First-principles data

1. a single Nb adatom at a close-packed step of fcc Co(100): RPBE (remark: the same calculation in r2SCAN+rVV10 missed its lab check on barriers; the adatom is metastable, as it's lower once it enters or rearranges the surface) activation energy for adatom hopping on the upper terrace 0.577 eV, hopping activation energy along the base of the step 0.240 eV, step-descent barrier by hopping, from the upper step edge 1.159 eV, Ehrlich-Schwoebel (ES) barrier, hopping mechanism, as descent saddle minus terrace saddle 0.715 eV, E_a for step descent by exchange (initial state at the upper step edge) 0.533 eV, excess energy of the exchange-descent transition state over the terrace-diffusion transition state 0.088 eV
2. stepped Ag(100) surface with a single Pd adatom at a close-packed step: r2SCAN+rVV10 (remark: this method missed its lab check on barriers) activation energy for adatom hopping on the upper terrace 0.830 eV, hopping activation energy along the base of the step 0.462 eV, step-descent barrier by hopping, from the upper step edge 1.173 eV, Ehrlich-Schwoebel (ES) barrier, hopping mechanism, as descent saddle minus terrace saddle 0.336 eV, E_a for step descent by exchange (initial state at the upper step edge) 0.426 eV, excess energy of the exchange-descent transition state over the terrace-diffusion transition state -0.411 eV
3. stepped Ir(100) surface with a single Nb adatom at a close-packed step: RPBE (remark: the same calculation in r2SCAN+rVV10 missed its lab check on barriers) activation energy for adatom hopping on the upper terrace 1.179 eV, hopping activation energy along the base of the step 0.918 eV, step-descent barrier by hopping, from the upper step edge 1.793 eV, Ehrlich-Schwoebel (ES) barrier, hopping mechanism, as descent saddle minus terrace saddle 0.830 eV, E_a for step descent by exchange (initial state at the upper step edge) 1.149 eV, excess energy of the exchange-descent transition state over the terrace-diffusion transition state 0.186 eV
4. stepped Rh(100) surface with a single Ti adatom at a close-packed step: RPBE (remark: the same calculation in r2SCAN+rVV10 missed its lab check on barriers) activation energy for adatom hopping on the upper terrace 0.696 eV, hopping activation energy along the base of the step 0.645 eV, step-descent barrier by hopping, from the upper step edge 1.191 eV, Ehrlich-Schwoebel (ES) barrier, hopping mechanism, as descent saddle minus terrace saddle 0.726 eV, E_a for step descent by exchange (initial state at the upper step edge) 0.657 eV, excess energy of the exchange-descent transition state over the terrace-diffusion transition state 0.191 eV